Calculated properties

Calculations on ZnInAlSe3S (P1) with hybrid DFT (HSE06) yield a computed band gap of 2.6 eV.
In experiments on LiAl (Fd-3m), the band gap is 0 eV (NaTl type, metallic, no gap). Calculations on beta-lithium aluminide (Fd-3m, cubic) with DFT (PBEsol) yield a computed band gap of 0.0 eV.
With hybrid DFT (HSE06), we obtain for K₂SrOsO₆ (Fm-3m, cubic) a computed band gap of 2.1 eV.
With HISS, we obtain for RbIn₂BiI₆ (R3, rhombohedral) a computed band gap of 2.6 eV.
Calculations on La₂Rh₂Ag (P2/m, monoclinic) with HISS yield a computed band gap of 0.0 eV.
Calculations on WPd3 (I4/mmm) (at 2.5 GPa) with MN15-L yield a computed band gap of 0.0 eV.
Calculations on Co₂Pt₃Cu (P4/mmm, tetragonal) with WC yield a computed band gap of 0.0 eV.
Calculations on Rh₂CdIn (P4/mmm, tetragonal) with HSE03 yield a computed band gap of 0.0 eV.